monoclinic B₄C in Cm, S_{C}, on the 2a site with 6 B neighbours at a mean 1.74 Å | r²SCAN | N_unpaired (q = +2) 0.0 | N_unpaired (q = 0) 0.0 | N_unpaired (q = -1) 1 | N_unpaired (q = -2) 0.0 | S local moment for q = -1 (PAW sphere) 0.09 μB
bixbyite Dy₂O₃, Wᵢ | r²SCAN (remark: the spin is unsure; a lower state may be missing; 4f moments left out) | N_unpaired (q = 0) 0.0 | W local moment for q = +5 (PAW sphere) 0.73 μB | W local moment for q = +4 (PAW sphere) 1.41 μB | W local moment for q = +3 (PAW sphere) 2.20 μB | W local moment for q = +2 (PAW sphere) 1.48 μB | W local moment for q = +1 (PAW sphere) 0.69 μB
c-BN, Co_{B} | r²SCAN | N_unpaired (q = +2) 0.0 | N_unpaired (q = +1) 1 | N_unpaired (q = 0) 2 | N_unpaired (q = -1) 3 | Co local moment for q = +1 (PAW sphere) 0.75 μB | Co local moment for q = 0 (PAW sphere) 1.53 μB
rhombohedral BaTiO₃, B_{Ti} | r²SCAN | N_unpaired (q = +3) 0.0 | N_unpaired (q = +2) 1 | N_unpaired (q = +1) 0.0 | N_unpaired (q = -1) 0.0
rock-salt MgO, C_{Mg} | r²SCAN (remark: the spin is unsure) | N_unpaired (q = +2) 0.0 | N_unpaired (q = +1) 1 | N_unpaired (q = 0) 0.0 | N_unpaired (q = -2) 2 | C local moment for q = +1 (PAW sphere) 0.47 μB | C local moment for q = -2 (PAW sphere) 0.79 μB
CuAu-ordered GaAlAs₂ in P-4m2, Na_{Al}, an ordered alloy | r²SCAN | N_unpaired (q = -1) 1 | N_unpaired (q = -2) 0.0
B3 AlAs, K_{Al} | r²SCAN | N_unpaired (q = +1) 1 | N_unpaired (q = 0) 0.0 | N_unpaired (q = -1) 1 | N_unpaired (q = -2) 0.0 | K local moment for q = +1 (PAW sphere) 0.02 μB
alpha-quartz SiO₂, Auᵢ | r²SCAN (remark: the spin is unsure; a lower state may be missing) | N_unpaired (q = +2) 1 | N_unpaired (q = +1) 0.0 | N_unpaired (q = -1) 0.0 | Au local moment for q = +2 (PAW sphere) 0.53 μB
corundum-type Ga₂O₃, Cuᵢ | r²SCAN (remark: the spin is unsure; a lower state may be missing) | N_unpaired (q = +3) 2 | N_unpaired (q = +2) 1 | N_unpaired (q = +1) 0.0 | Cu local moment for q = +3 (PAW sphere) 0.90 μB | Cu local moment for q = +2 (PAW sphere) 0.61 μB
HfO2 in Pca21, C on O's site, on the 4a site with 4 Hf + 3 O neighbours at a mean 2.33 Å | r²SCAN | N_unpaired (q = -1) 1 | N_unpaired (q = -2) 0.0
monoclinic InAl₇N₈ in Cm, Cl_{N}, an ordered alloy, on the 2a site with 4 Al neighbours at a mean 1.94 Å | r²SCAN (remark: a lower state may be missing) | N_unpaired (q = +2) 0.0 | N_unpaired (q = +1) 1
2H-WSe2 in P63/mmc, Pd on W's site | r²SCAN+rVV10 (remark: the spin is unsure) | N_unpaired (q = -1) 1 | Pd local moment for q = -1 (PAW sphere) 0.04 μB
rhombohedral ZnInGaO₄ in R3m, Fe_{Ga} | r²SCAN | N_unpaired (q = +1) 4 | N_unpaired (q = 0) 5 | Fe local moment for q = +1 (PAW sphere) 3.35 μB | Fe local moment for q = 0 (PAW sphere) 4.07 μB
tetragonal ZrO₂, Crᵢ | r²SCAN (remark: a lower state may be missing) | N_unpaired (q = 0) 0.0
3C-SiC, Ba_{Si} | r²SCAN (remark: the spin is unsure) | N_unpaired (q = +2) 4 | N_unpaired (q = +1) 3 | N_unpaired (q = 0) 2 | N_unpaired (q = -1) 1 | Ba local moment for q = +2 (PAW sphere) 0.23 μB | Ba local moment for q = +1 (PAW sphere) 0.18 μB
cubic SrTiO₃ in Pm-3m, Crᵢ | r²SCAN (remark: a lower state may be missing) | N_unpaired (q = +6) 0.0 | N_unpaired (q = +5) 1 | N_unpaired (q = +4) 2 | N_unpaired (q = +3) 3 | N_unpaired (q = +2) 4 | Cr local moment for q = +5 (PAW sphere) 0.95 μB
yttrium aluminum garnet (Y₃Al₅O₁₂), Ni_{Al}, on the 16a site with 6 O neighbours at a mean 1.92 Å | r²SCAN | N_unpaired (q = +1) 0.0 | N_unpaired (q = 0) 1 | N_unpaired (q = -1) 2 | Ni local moment for q = 0 (PAW sphere) 0.87 μB | Ni local moment for q = -1 (PAW sphere) 1.67 μB
wurtzite ZnO in P6₃mc, Clᵢ | r²SCAN (remark: the spin is unsure; a lower state may be missing) | N_unpaired (q = +1) 0.0 | N_unpaired (q = 0) 1 | N_unpaired (q = -1) 0.0 | Cl local moment for q = 0 (PAW sphere) 0.22 μB
zinc-blende CdTe, Fe_{Cd} | r²SCAN+rVV10 | N_unpaired (q = +1) 5 | N_unpaired (q = 0) 4 | Fe local moment for q = +1 (PAW sphere) 3.63 μB | Fe local moment for q = 0 (PAW sphere) 3.41 μB
cubic BAs, Alᵢ | r²SCAN (remark: a lower state may be missing; the spin is unsure) | N_unpaired (q = +3) 0.0 | N_unpaired (q = +2) 1 | N_unpaired (q = +1) 0.0 | Al local moment for q = +2 (PAW sphere) 0.13 μB
B-Ta2O5 in C2/c, Rh on Ta's site | r²SCAN (remark: the spin is unsure) | N_unpaired (q = -2) 0.0 | N_unpaired (q = -3) 1 | Rh local moment for q = +3 (PAW sphere) 0.72 μB | Rh local moment for q = +2 (PAW sphere) 0.93 μB | Rh local moment for q = +1 (PAW sphere) 1.24 μB | Rh local moment for q = 0 (PAW sphere) 0.97 μB
monoclinic ScAl₇N₈ in Cm, Mg_{Al}, an ordered alloy, on the 2a site with 4 N neighbours at a mean 1.91 Å | r²SCAN | N_unpaired (q = 0) 1 | N_unpaired (q = -1) 0.0
anatase TiO₂ in I4₁/amd, Pt_{Ti} | r²SCAN (remark: the spin is unsure) | N_unpaired (q = +4) 2 | N_unpaired (q = +3) 3 | N_unpaired (q = +2) 2 | N_unpaired (q = +1) 1 | N_unpaired (q = 0) 0.0 | N_unpaired (q = -2) 0.0
Pb2ZrTiO6 in R3m, interstitial N | r²SCAN (remark: the spin is unsure; a lower state may be missing) | N_unpaired (q = +3) 0.0 | N_unpaired (q = 0) 1 | N_unpaired (q = -1) 0.0 | N local moment for q = 0 (PAW sphere) 0.43 μB